Simulation summary

[HSE06 hybrid DFT] K2HOBr in P21/m, (010) surface, 4.2 Å film: calculated smallest direct gap = 4.676 eV
[HISS] ordered Sn0.5Ge0.5Se0.5Te0.5 in Cc, (010) surface plane, film thickness 8.4 Å: electron affinity = 4.00 eV